DFT results

We ran DFT (PBEsol) on a neutral vacancy on the silicon sublattice (site 1 of 5) in Sn₃Ge₄Si₅ [P3m1, #156] (36-atom host supercell) and found that its avg. 1NN radial relaxation around the defect (+ outward, − inward) is -0.309 Å and its greatest distance moved by any host atom is 0.637 Å.